First-principles data

Within DFT-PBE, tetragonal Sr2TiNbO6 (space group P4/mmm, No. 123) (+3% [110]/[001] shear strain) is found to have a calculated electronic band gap of 0.0 eV.